{"formula": "CaOCl", "case": "neutral vacancy on the O sublattice (VO) in a sheet, relative to the pure elements, supercell of 24 atoms", "xc": "SevenNet-l3i5+D3(BJ) (machine-learned potential)", "E_form [eV]": 0.94}
{"formula": "ZrNb2N3", "sg": "R32", "case": "neutral Zr vacancy, 48-atom cell, from the pure elements", "xc": "GGA-PBEsol", "E_form [eV]": 2.98}